When the reaction O-SnMe(NMe2)2* + H2O → O-SnMe(NMe2)(OH)* + HNMe2 (co-reactant's ligand exchange; following O-H* + SnMe(NMe2)3 → O-SnMe(NMe2)2* + HNMe2; the grafted Sn is bonded to two O of the surface) on amorphous InGaZnO4 with 6.9 OH per nm² (1.16 nm² cell) is calculated with RPBE//r²SCAN+rVV10 (remark: r2SCAN+rVV10 missed its lab check on barriers; a higher saddle may lie on the way; one patch of a glass that a learned potential made), the transition-state energy relative to the adsorbed state is 0.41 eV, the relative energy of the transition state (zero = separated reactants) is 0.03 eV, the E$_b$,rev referenced to the adsorbed products is 0.54 eV and the energetic span δE, max(E$_j$ − E$_i$) with state j after state i, desorption included is 0.41 eV.

When the reaction Ru(cymene)(chd·H)* + H2 → RuH(cymene)* + chd·H2 on methylated amorphous SiO2 (a model of SiOCH), with 2.8 Si-CH3 and 1.4 OH per nm², carrying the product of O-H* + Ru(cymene)(chd) → O-Ru(cymene)(chd·H)* (1.45 nm² cell) is calculated with optB88-vdW//r²SCAN+rVV10 (remark: not checked against measurements; a higher saddle may lie on the way; a lower path may exist; one patch of a glass that a learned potential made; the slab may have a lower form), the ΔE‡ (from the adsorbed state) is 0.74 eV and the ΔE$_{TS}$ (vs. separated reactants) is 0.63 eV.